Compound	Symmetry	Theory	Heat of formation [eV/atom]
orthorhombic HfMoGe (hafnium molybdenum germanide)	Pnma	r2SCAN+D3(BJ)	-0.62